Mn3Fe2RuNi3Ga3 (Imm2, No. 44) by DFT-PBEsol -> ΔH_mix relative to MnRuNiGa (F-43m) and MnFeNiGa (F-43m) -2.533 meV per atom, polycrystalline Poisson's ratio ν (Hill average) 0.311, polycrystalline longitudinal elastic wave velocity v_l 6.072 km/s, shear sound speed (polycrystalline) 3.182 km/s, Debye temperature from elastic constants 466.3 K